Calculated properties

Calculations on the selenium impurity occupying silicon site 1 in plane 2, surrounded by 4 Si, at an amorphous Ti₀.₅₀Si₀.₅₀ contact on silicon (sample 14) with r2SCAN (VASP, relaxed) yield a segregation energy relative to the bulk of -1.45 eV, a change in electron Schottky barrier height of -0.0625 eV and a ΔV (doped − undoped) of -3.22 Å^3.